First-principles data

compound & system & theory & remark & 0 K dissociation energy [eV] \\
\hline
the gas-phase dissociation InMe(acac)⁺ → InMe + acac⁺ (rearranged) & acac: acetylacetonato & ωB97M-V//ωB97X-D3(BJ) & not checked against measurements & 4.91 \\
gas-phase dissociation Zr(MeCp)2Me(OMe)⁻ → Zr(MeCp)2Me + OCH3⁻ & - & ωB97M-V//ωB97X-D3(BJ) & not checked against measurements; the ion is at best metastable & 2.83 \\